## bare WC(0001), ending in W, ordered monolayer of the thiol C6H6S (R-SH → RS* + ½ H2, R = phenyl), 3.9 molecules per nm², 2 per cell
r2SCAN+rVV10 on rev-vdW-DF2 geometries results
remark: this kind of calculation missed its lab check; such changes were mostly too negative; a ring has leant over, and binds through its carbons
coating-induced work function change: -2.17 eV

## clean Ag(111), ordered monolayer of the amine C8H19N (R-NH2 → RNH2*, R = octyl), 3.97 molecules per nm², 2 per cell
rev-vdW-DF2 results
remark: this kind of calculation missed its lab check; such changes were mostly too negative; not every molecule is bonded to the surface
coating-induced work function change: -1.68 eV

## clean Au(111), ordered monolayer of the carboxylic acid C7H5F9O2 (R-COOH → RCOO* + ½ H2, R = 1H,1H,2H,2H-perfluorohexyl), 2.29 molecules per nm², 1 per cell
rev-vdW-DF2 results
remark: this kind of calculation missed its lab check; such changes were mostly too negative; without the herringbone reconstruction
coating-induced work function change: 0.58 eV

## clean Pt(111), ordered monolayer of the thiol C6H5F9S (R-SH → RS* + ½ H2, R = 1H,1H,2H,2H-perfluorohexyl), 2.5 molecules per nm², 1 per cell
r2SCAN+rVV10 on rev-vdW-DF2 geometries results
remark: this kind of calculation missed its lab check; such changes were mostly too negative
coating-induced work function change: -0.72 eV